Relaxed structures from a DFT study of CH2CHCHCH adsorbed on Al-terminated Ni2Al3(10-11)

They can include metastable forms and reference structures, such as a clean host or a free molecule. Learned potentials proposed many of the starting structures, and made any amorphous part.

A slab (Al60C4H5Ni30), relaxed in rev-vdW-DF2 with the first 50 atoms held:
99
Lattice="11.7163 0 0 -5.5533 10.3166 0 0 0 25" pbc="T T F"
Al 5.361 1.13 6
Al 1.908 3.193 6
Al -1.546 5.256 6
Al 6.716 7.32 6
Al 3.262 9.383 6
Al 2.685 0.572 6.107
Al 8.154 1.882 6.054
Al -0.769 2.635 6.107
Al 4.7 3.946 6.054
Al 7.493 4.698 6.107
Al 1.246 6.009 6.054
Al 4.039 6.762 6.107
Al -2.208 8.072 6.054
Al 0.585 8.825 6.107
Al 6.055 10.136 6.054
Ni 9.837 0.777 7.418
Ni 6.383 2.841 7.418
Ni 2.929 4.904 7.418
Ni -0.524 6.967 7.418
Ni -3.978 9.031 7.418
Ni 7.162 0.221 7.528
Ni 3.708 2.284 7.528
Ni 0.254 4.348 7.528
Ni -3.2 6.411 7.528
Ni 5.063 8.474 7.528
Al 2.598 0.427 8.839
Al -0.856 2.49 8.839
Al 7.407 4.553 8.839
Al 3.953 6.617 8.839
Al 0.499 8.68 8.839
Al 5.391 1.179 8.892
Al 8.184 1.932 8.946
Al 1.937 3.243 8.892
Al 4.73 3.995 8.946
Al -1.517 5.306 8.892
Al 1.276 6.059 8.946
Al 6.746 7.369 8.892
Al -2.178 8.122 8.946
Al 3.292 9.433 8.892
Al 6.085 10.185 8.946
Ni 7.074 0.074 10.257
Ni 3.62 2.138 10.257
Ni 0.166 4.201 10.257
Ni -3.287 6.264 10.257
Ni 4.975 8.328 10.257
Ni 0.945 1.582 10.366
Ni 9.207 3.645 10.366
Ni 5.753 5.708 10.366
Ni 2.299 7.771 10.366
Ni -1.155 9.835 10.366
Al 4.678 3.86 11.618
Al 1.194 5.931 11.634
Al 5.997 10.071 11.648
Al 2.603 0.44 11.707
Al 5.399 1.221 11.746
Al 8.087 1.775 11.684
Al -0.841 2.514 11.722
Al 1.985 3.286 11.746
Al 7.424 4.606 11.746
Al 3.976 6.644 11.695
Al 6.767 7.434 11.749
Al -2.243 7.971 11.658
Al 0.516 8.715 11.742
Al -1.487 5.316 11.84
Al 3.328 9.471 11.761
Ni 9.083 3.487 13.114
Ni 0.835 1.4 13.236
Ni 6.449 2.885 13.2
Ni 3.027 5.001 13.211
Ni 5.64 5.526 13.206
Ni 2.195 7.599 13.173
Ni -1.267 9.632 13.218
Ni 9.848 0.882 13.283
Ni -0.48 7.017 13.304
Ni -3.927 9.134 13.263
Al 4.537 3.587 14.341
Al 2.782 0.696 14.442
Al 5.499 1.048 14.416
Al 1.892 3.217 14.424
Al 1.127 5.732 14.377
Al 4.088 6.886 14.434
Al 6.72 7.301 14.427
Al -2.392 7.765 14.435
Al 3.134 9.455 14.444
Al 5.842 9.844 14.4
Al -0.783 2.68 14.481
Al 0.576 8.785 14.533
Al 7.431 4.66 14.602
Al 8.115 1.852 14.695
Al -1.602 5.199 14.663
C -1.161 3.909 16.21
C 7.471 4.029 16.522
C 8.309 2.751 16.635
H -0.173 3.968 16.687
C 9.728 2.925 16.791
H 6.43 3.815 16.822
H 7.863 4.803 17.206
H 7.92 2.002 17.34
H 10.221 2.189 17.445

A slab (Al60C4H5Ni30), relaxed in rev-vdW-DF2 with the first 50 atoms held:
99
Lattice="11.7163 0 0 -5.5533 10.3166 0 0 0 25" pbc="T T F"
Al 5.361 1.13 6
Al 1.908 3.193 6
Al -1.546 5.256 6
Al 6.716 7.32 6
Al 3.262 9.383 6
Al 2.685 0.572 6.107
Al 8.154 1.882 6.054
Al -0.769 2.635 6.107
Al 4.7 3.946 6.054
Al 7.493 4.698 6.107
Al 1.246 6.009 6.054
Al 4.039 6.762 6.107
Al -2.208 8.072 6.054
Al 0.585 8.825 6.107
Al 6.055 10.136 6.054
Ni 9.837 0.777 7.418
Ni 6.383 2.841 7.418
Ni 2.929 4.904 7.418
Ni -0.524 6.967 7.418
Ni -3.978 9.031 7.418
Ni 7.162 0.221 7.528
Ni 3.708 2.284 7.528
Ni 0.254 4.348 7.528
Ni -3.2 6.411 7.528
Ni 5.063 8.474 7.528
Al 2.598 0.427 8.839
Al -0.856 2.49 8.839
Al 7.407 4.553 8.839
Al 3.953 6.617 8.839
Al 0.499 8.68 8.839
Al 5.391 1.179 8.892
Al 8.184 1.932 8.946
Al 1.937 3.243 8.892
Al 4.73 3.995 8.946
Al -1.517 5.306 8.892
Al 1.276 6.059 8.946
Al 6.746 7.369 8.892
Al -2.178 8.122 8.946
Al 3.292 9.433 8.892
Al 6.085 10.185 8.946
Ni 7.074 0.074 10.257
Ni 3.62 2.138 10.257
Ni 0.166 4.201 10.257
Ni -3.287 6.264 10.257
Ni 4.975 8.328 10.257
Ni 0.945 1.582 10.366
Ni 9.207 3.645 10.366
Ni 5.753 5.708 10.366
Ni 2.299 7.771 10.366
Ni -1.155 9.835 10.366
Al -2.261 7.996 11.635
Al 5.989 10.077 11.633
Al 2.598 0.461 11.696
Al 8.085 1.781 11.687
Al -0.821 2.53 11.746
Al 4.681 3.868 11.653
Al 1.197 5.92 11.651
Al 3.978 6.625 11.716
Al 6.759 7.439 11.74
Al 0.52 8.711 11.726
Al 3.327 9.468 11.73
Al 5.403 1.23 11.762
Al 1.988 3.282 11.763
Al 7.439 4.616 11.784
Al -1.495 5.355 11.757
Ni 9.119 3.46 13.112
Ni 9.852 0.853 13.206
Ni 0.811 1.407 13.247
Ni 2.184 7.566 13.191
Ni -3.946 9.165 13.222
Ni -1.269 9.666 13.159
Ni 6.456 2.899 13.297
Ni 2.99 4.992 13.268
Ni 5.67 5.495 13.296
Ni -0.49 7.056 13.268
Al 2.762 0.694 14.427
Al 5.436 1.055 14.441
Al 4.505 3.593 14.406
Al 1.057 5.735 14.434
Al 6.762 7.302 14.411
Al -2.375 7.865 14.392
Al 3.185 9.4 14.386
Al 5.832 9.84 14.384
Al 1.822 3.213 14.451
Al -1.598 5.235 14.463
Al 4.098 6.865 14.454
Al 0.591 8.841 14.497
Al -0.854 2.585 14.636
Al 8.094 1.743 14.658
Al 7.515 4.596 14.666
C 8.772 4.976 16.219
C 8.723 1.928 16.564
C 10.008 2.764 16.59
H -3.012 5.974 16.672
C -1.918 4.191 16.766
H 8.93 0.914 16.942
H 7.954 2.382 17.216
H -0.938 2.399 17.288
H -1.201 4.699 17.429

A slab (Al60C4H5Ni30), relaxed in rev-vdW-DF2 with the first 50 atoms held:
99
Lattice="11.7163 0 0 -5.5533 10.3166 0 0 0 25" pbc="T T F"
Al 5.361 1.13 6
Al 1.908 3.193 6
Al -1.546 5.256 6
Al 6.716 7.32 6
Al 3.262 9.383 6
Al 2.685 0.572 6.107
Al 8.154 1.882 6.054
Al -0.769 2.635 6.107
Al 4.7 3.946 6.054
Al 7.493 4.698 6.107
Al 1.246 6.009 6.054
Al 4.039 6.762 6.107
Al -2.208 8.072 6.054
Al 0.585 8.825 6.107
Al 6.055 10.136 6.054
Ni 9.837 0.777 7.418
Ni 6.383 2.841 7.418
Ni 2.929 4.904 7.418
Ni -0.524 6.967 7.418
Ni -3.978 9.031 7.418
Ni 7.162 0.221 7.528
Ni 3.708 2.284 7.528
Ni 0.254 4.348 7.528
Ni -3.2 6.411 7.528
Ni 5.063 8.474 7.528
Al 2.598 0.427 8.839
Al -0.856 2.49 8.839
Al 7.407 4.553 8.839
Al 3.953 6.617 8.839
Al 0.499 8.68 8.839
Al 5.391 1.179 8.892
Al 8.184 1.932 8.946
Al 1.937 3.243 8.892
Al 4.73 3.995 8.946
Al -1.517 5.306 8.892
Al 1.276 6.059 8.946
Al 6.746 7.369 8.892
Al -2.178 8.122 8.946
Al 3.292 9.433 8.892
Al 6.085 10.185 8.946
Ni 7.074 0.074 10.257
Ni 3.62 2.138 10.257
Ni 0.166 4.201 10.257
Ni -3.287 6.264 10.257
Ni 4.975 8.328 10.257
Ni 0.945 1.582 10.366
Ni 9.207 3.645 10.366
Ni 5.753 5.708 10.366
Ni 2.299 7.771 10.366
Ni -1.155 9.835 10.366
Al 8.125 1.794 11.632
Al 4.634 3.867 11.647
Al -2.259 7.993 11.638
Al 2.599 0.42 11.678
Al -0.835 2.543 11.746
Al 7.406 4.561 11.686
Al 1.183 5.907 11.7
Al 3.972 6.64 11.733
Al 0.512 8.692 11.683
Al 3.304 9.476 11.745
Al 5.994 10.01 11.709
Al 5.419 1.226 11.767
Al 1.954 3.271 11.812
Al -1.503 5.355 11.799
Al 6.788 7.4 11.76
Ni 0.83 1.423 13.108
Ni 9.919 0.796 13.213
Ni 9.084 3.48 13.187
Ni 5.66 5.532 13.173
Ni -0.464 7.097 13.227
Ni 2.224 7.605 13.189
Ni -1.243 9.654 13.166
Ni 6.446 2.935 13.271
Ni 2.942 4.972 13.287
Ni -3.945 9.119 13.287
Al 2.733 0.628 14.377
Al 7.987 1.508 14.355
Al 4.546 3.716 14.424
Al 7.577 4.854 14.424
Al 6.571 7.427 14.438
Al -2.386 7.752 14.394
Al 0.697 8.954 14.413
Al 3.492 9.277 14.422
Al 5.325 1.142 14.462
Al -1.436 5.214 14.533
Al 4.04 6.687 14.54
Al -0.958 2.528 14.572
Al 1.898 3.123 14.564
Al 1.184 5.952 14.603
Al 6.142 10.21 14.849
C 0.11 4.833 15.848
C 0.728 3.463 16.208
C -0.322 2.358 16.438
C 0.141 0.904 16.652
H -0.276 5.394 16.73
H 1.173 0.841 17.049
H 1.418 3.57 17.074
H -1.062 2.673 17.198
H 11.211 0.4 17.388

A slab (Al60C4H5Ni30), relaxed in rev-vdW-DF2 with the first 50 atoms held:
99
Lattice="11.7163 0 0 -5.5533 10.3166 0 0 0 25" pbc="T T F"
Al 5.361 1.13 6
Al 1.908 3.193 6
Al -1.546 5.256 6
Al 6.716 7.32 6
Al 3.262 9.383 6
Al 2.685 0.572 6.107
Al 8.154 1.882 6.054
Al -0.769 2.635 6.107
Al 4.7 3.946 6.054
Al 7.493 4.698 6.107
Al 1.246 6.009 6.054
Al 4.039 6.762 6.107
Al -2.208 8.072 6.054
Al 0.585 8.825 6.107
Al 6.055 10.136 6.054
Ni 9.837 0.777 7.418
Ni 6.383 2.841 7.418
Ni 2.929 4.904 7.418
Ni -0.524 6.967 7.418
Ni -3.978 9.031 7.418
Ni 7.162 0.221 7.528
Ni 3.708 2.284 7.528
Ni 0.254 4.348 7.528
Ni -3.2 6.411 7.528
Ni 5.063 8.474 7.528
Al 2.598 0.427 8.839
Al -0.856 2.49 8.839
Al 7.407 4.553 8.839
Al 3.953 6.617 8.839
Al 0.499 8.68 8.839
Al 5.391 1.179 8.892
Al 8.184 1.932 8.946
Al 1.937 3.243 8.892
Al 4.73 3.995 8.946
Al -1.517 5.306 8.892
Al 1.276 6.059 8.946
Al 6.746 7.369 8.892
Al -2.178 8.122 8.946
Al 3.292 9.433 8.892
Al 6.085 10.185 8.946
Ni 7.074 0.074 10.257
Ni 3.62 2.138 10.257
Ni 0.166 4.201 10.257
Ni -3.287 6.264 10.257
Ni 4.975 8.328 10.257
Ni 0.945 1.582 10.366
Ni 9.207 3.645 10.366
Ni 5.753 5.708 10.366
Ni 2.299 7.771 10.366
Ni -1.155 9.835 10.366
Al 8.104 1.789 11.616
Al 4.637 3.866 11.648
Al -2.243 7.978 11.643
Al 6.009 10.055 11.637
Al 2.608 0.451 11.718
Al 7.41 4.562 11.683
Al 1.178 5.908 11.694
Al 3.963 6.613 11.694
Al 0.491 8.685 11.697
Al 5.415 1.22 11.763
Al -0.823 2.541 11.751
Al 1.968 3.29 11.774
Al -1.506 5.34 11.819
Al 6.773 7.413 11.762
Al 3.316 9.464 11.752
Ni 9.09 3.442 13.141
Ni 2.224 7.638 13.119
Ni 9.859 0.803 13.213
Ni 0.817 1.426 13.24
Ni 5.69 5.529 13.179
Ni -1.282 9.663 13.194
Ni 6.411 2.942 13.253
Ni 2.93 5.01 13.306
Ni -0.421 7.014 13.313
Ni -3.899 9.09 13.267
Al 7.944 1.582 14.365
Al 4.544 3.754 14.427
Al 7.631 4.774 14.423
Al 4.129 6.844 14.42
Al -2.326 7.727 14.414
Al 0.629 8.957 14.419
Al 5.9 9.828 14.398
Al 2.681 0.618 14.487
Al 5.278 1.167 14.46
Al 1.896 3.21 14.522
Al 6.751 7.283 14.469
Al 3.253 9.352 14.473
Al -0.925 2.443 14.561
Al -1.356 5.114 14.571
Al 1.314 6.114 14.707
C -0.627 3.772 15.98
C 0.739 3.582 16.567
H -1.431 3.76 16.745
C 1.327 6.004 16.769
H 1.002 2.578 16.939
C 1.585 4.601 16.969
H 0.294 6.305 17
H 2.063 6.678 17.22
H 2.565 4.306 17.367

A slab (Al60C4H5Ni30), relaxed in rev-vdW-DF2 with the first 50 atoms held:
99
Lattice="11.7163 0 0 -5.5533 10.3166 0 0 0 25" pbc="T T F"
Al 5.361 1.13 6
Al 1.908 3.193 6
Al -1.546 5.256 6
Al 6.716 7.32 6
Al 3.262 9.383 6
Al 2.685 0.572 6.107
Al 8.154 1.882 6.054
Al -0.769 2.635 6.107
Al 4.7 3.946 6.054
Al 7.493 4.698 6.107
Al 1.246 6.009 6.054
Al 4.039 6.762 6.107
Al -2.208 8.072 6.054
Al 0.585 8.825 6.107
Al 6.055 10.136 6.054
Ni 9.837 0.777 7.418
Ni 6.383 2.841 7.418
Ni 2.929 4.904 7.418
Ni -0.524 6.967 7.418
Ni -3.978 9.031 7.418
Ni 7.162 0.221 7.528
Ni 3.708 2.284 7.528
Ni 0.254 4.348 7.528
Ni -3.2 6.411 7.528
Ni 5.063 8.474 7.528
Al 2.598 0.427 8.839
Al -0.856 2.49 8.839
Al 7.407 4.553 8.839
Al 3.953 6.617 8.839
Al 0.499 8.68 8.839
Al 5.391 1.179 8.892
Al 8.184 1.932 8.946
Al 1.937 3.243 8.892
Al 4.73 3.995 8.946
Al -1.517 5.306 8.892
Al 1.276 6.059 8.946
Al 6.746 7.369 8.892
Al -2.178 8.122 8.946
Al 3.292 9.433 8.892
Al 6.085 10.185 8.946
Ni 7.074 0.074 10.257
Ni 3.62 2.138 10.257
Ni 0.166 4.201 10.257
Ni -3.287 6.264 10.257
Ni 4.975 8.328 10.257
Ni 0.945 1.582 10.366
Ni 9.207 3.645 10.366
Ni 5.753 5.708 10.366
Ni 2.299 7.771 10.366
Ni -1.155 9.835 10.366
Al 8.094 1.815 11.629
Al 4.646 3.861 11.607
Al 1.2 5.93 11.643
Al 2.617 0.44 11.699
Al -0.853 2.527 11.701
Al 1.958 3.29 11.748
Al -2.246 7.972 11.672
Al 0.523 8.689 11.712
Al 3.3 9.496 11.745
Al 6.006 10.043 11.652
Al 5.403 1.201 11.77
Al 7.443 4.607 11.764
Al -1.49 5.333 11.822
Al 3.981 6.686 11.77
Al 6.792 7.408 11.764
Ni 0.843 1.447 13.132
Ni 5.62 5.526 13.098
Ni 9.899 0.871 13.21
Ni 6.419 2.855 13.232
Ni 9.05 3.468 13.248
Ni 2.948 4.97 13.228
Ni -0.475 7.071 13.236
Ni -3.915 9.136 13.239
Ni -1.251 9.626 13.225
Ni 2.241 7.548 13.252
Al 4.514 3.637 14.339
Al 7.986 1.481 14.379
Al 1.857 3.197 14.445
Al 1.052 5.765 14.418
Al 6.526 7.464 14.435
Al 3.52 9.199 14.396
Al 2.703 0.64 14.456
Al 5.343 1.079 14.486
Al -0.768 2.684 14.461
Al -2.383 7.858 14.53
Al 0.705 8.88 14.455
Al 6.001 10.055 14.472
Al 7.312 4.591 14.585
Al -1.579 5.243 14.572
Al 4.032 6.476 14.786
C -2.741 6.337 15.811
C 7.594 5.752 16.205
C 6.473 6.793 16.33
C 5.027 6.303 16.588
H -2.117 6.617 16.691
H 4.995 5.257 16.951
H 6.758 7.588 17.046
H 7.695 5.126 17.119
H 4.536 6.914 17.362
